First-principles data

According to MS-B86bl, PbSc (Pnma, orthorhombic) has a density of states within about 0.4 eV of the Fermi level of 0.651 states/eV per atom. According to BLYP, the MoNaKO2F4(100) surface (P4/nmm, tetragonal) (6.0 Å film) has an electron affinity of 4.29 eV. According to r2SCAN meta-GGA, B2 RhAl (Pm-3m) has a Poisson's ratio (Hill average) of 0.276, a longitudinal speed of sound in a polycrystal of 6.712 km/s, a transverse speed of sound in a polycrystal of 3.734 km/s and an elastic Debye temperature of 523.9 K. According to r2SCAN+D3(BJ), Ti2Sn3SSe9 (Cm) (remark: doubtful: it includes the strain energy of another functional's geometry) has a formation energy of -0.72 eV per atom. According to r2SCAN meta-GGA, a neutral Ba interstitial (Ba_i) in BaAu2GeSn (P4/nmm, tetragonal) (30-atom cell) has a largest shift of a host atom of 2.626 Å. According to HISS, a freestanding sheet of Sb2S2Te (R3m, rhombohedral) (1 layer) (remark: doubtful) has an electron affinity of 3.93 eV. According to HSE06 hybrid DFT, the Bi2PdLa(101) surface (P4/nmm, tetragonal) (8.4 Å film) has a work function of 4.24 eV. At the HSE06 hybrid DFT level, the ZnTiZr4(010) surface (Cmmm, orthorhombic) (12.9 Å film) shows a density of states within about 0.2 eV of the Fermi level of 1.138 states/eV per atom. According to DFT (PBEsol), the RhVSb(110) surface (F-43m, cubic) (10.6 Å film) has a net magnetic moment of 0.33 μB per atom. According to r2SCAN meta-GGA, a neutral Sc-on-In antisite (site 3 of 3) in YSc2In3N6 (Pmm2) (24-atom cell, from the pure elements) has a formation energy of -4.25 eV. At the DFT (PBEsol) level, ordered YIn0.25Ga0.75Al2 (I4/mmm, tetragonal) shows a density of states within about 0.4 eV of the Fermi level of 0.341 states/eV per atom, a shear modulus (Hill average) of 56.78 GPa, a Young's modulus (Hill average) of 136.6 GPa, a highest zone-centre vibration of the computed cell of 287.9 cm⁻¹, an energy of mixing from YGaAl2 and YInAl2 in the P4/mmm structure of 2.988 meV/atom and a Poisson's ratio (Hill average) of 0.203. According to DFT (PBEsol), the Ni3Co4(0001) surface (P63/m, hexagonal) (5.9 Å film) has a work function of 5.16 eV. At the r2SCAN meta-GGA level, a Zn-on-Al substitution (ZnAl) in Al2AuZr (P4/mmm, tetragonal) (1 in 16) shows a substitution energy of 0.42 eV. According to PBEsol+DMFT, a freestanding sheet of nickel chloride (NiCl2) (P63mc, hexagonal) (1 layer) has a largest lasting moment of a d shell in the paramagnet of 1.871 μB and a largest instantaneous moment of a d shell of 1.905 μB. According to r2SCAN meta-GGA, an In-on-Co substitution (InCo) in Heusler Co2MnGe (1 in 16) (remark: doubtful: the average over energy may be far from the value at the Fermi level itself, and can even change the other way) has a spin polarisation near the Fermi level of 51.08 %. At the rVV10 level, a Cl-on-S substitution (ClS) (site 2 of 5) in ordered HfSnS2.5Se1.5 (Pm, monoclinic) (1 in 10) shows a substitution energy of -0.15 eV.